| Formula | Symmetry | Theory | Remark | Result |
|---|---|---|---|---|
| Zn3PCl3 | Pm | BEEF-vdW | - | mh* (harmonic average over directions) 0.421 m_e |
| orthorhombic N4TaV3 | Cmm2 | optPBE-vdW | doubtful: it includes the strain energy of another functional's geometry | ΔHf -1.26 eV per atom |